Simulation summary

- CdZn₄Se₃Te₂ (Imm2, orthorhombic), (010)-oriented surface, 8.4-Å-thick slab: r²SCAN calculated Eg^dir 1.661 eV
- Ta₂WMn (Fm-3m, cubic): LDA mean density of states in a window of roughly ±0.2 eV centred on EF 0.614 states/eV per atom, mean carrier speed at the Fermi energy 5.048 10⁵ m/s